Task: estimate the r²SCAN+rVV10 result for CO adsorbed on fluorinated bixbyite In₂O₃(111) with 10.1 F per nm² (undissociated, 0.56 molecules/nm²) (remark: one of several forms of this termination).
Answer: shortest C-In bond length between adsorbate and surface 2.47 Å and largest change in carbon-oxygen bond length on adsorption -0.007 Å